r2SCAN+SOC run on trigonal Ir-In compound Ir2In3 in P-3m1, #164 finished: formation energy = -0.21 eV per atom
r2SCAN run on tetragonal calcium palladium fluoride CaPdF4 in I4/mcm, #140, calcium-site bismuth, 1 in 4 (remark: doubtful) finished: net spin moment of the cell = 0.316 μB, largest spin moment on one atom = 0.269 μB
PET-OMat-S (machine-learned potential) run on RhZnSb in F-43m finished: formation energy = -0.32 eV per atom
r2SCAN run on Hf4S3Se4Te in P3m1, Zr substituting for Hf (site 2 of 4), 6.25% Zr (remark: doubtful: the k-mesh, or the interpolation on it, may be too coarse) finished: density of states within about 0.4 eV of the Fermi level = 0.148 states/eV per atom
PBEsol run on triclinic chromium titanium vanadium selenide CrTiVSe4 in P1, #1, neutral selenium vacancy defect (next to 1 Cr, 2 Ti and 1 V), 35-atom cell, from the pure elements (remark: doubtful: it relaxed to a cell whose proportions differ from the given one's by over 8%) finished: formation energy = 3.41 eV
r2SCAN run on Al5NAs4 in Cm, neutral As-on-Al antisite (site 2 of 5), 50-atom cell finished: calculated widest gap near the Fermi level = 0.520 eV
HISS run on rhombohedral silver copper fluoride AgCuF6(11-20) in R-3, #148, 5.2 Å film finished: magnetic moment = 0.00 μB per atom
LDA run on hexagonal magnesium cyanamide (MgCN2) in P63/mmc, #194, magnesium-site gold, 1 in 18 (remark: doubtful: it includes the strain energy of another functional's geometry) finished: substitution energy = 6.34 eV